DFT results

We ran ωB97M-V//ωB97X-D3(BJ) on gaseous Fe(acac) (name: (acetylacetonato)iron) and found that its Fe 4s weight in the excess-electron MO of the relaxed anion is 68 %, its Fe 3d weight in the excess-electron MO of the relaxed anion is 16 %, its fraction of the relaxed anion's excess-electron orbital outside the occupied free-atom shells is 11 % and its root-mean-square orbital radius r_rms of the excess electron (relaxed anion) is 2.2 Å.